First-principles data

Q: What does r²SCAN+rVV10 give for GeSSe (P3m1, No. 156)?
A: The ΔEf is -0.2 eV per atom.

Q: What does r2SCAN give for TiMoN2 (P6_3/mmc, No. 194)?
A: The density of states within about 0.4 eV of the Fermi energy is 0.531 states/eV per atom.

Q: What does PBE give for MgZnSSe (Pmm2, No. 25) (-1% [001] uniaxial strain) (remark: without LO-TO splitting)?
A: The highest-frequency Γ mode without LO–TO splitting is 334 cm-1.

Task: estimate the PET-OMAD-S (machine-learned potential) result for ordered Hf0.5Zr0.5C (R-3m, No. 166) (under biaxial strain of +2.4% in the (11-20) plane).
Answer: cell volume per atom 13 Å³/atom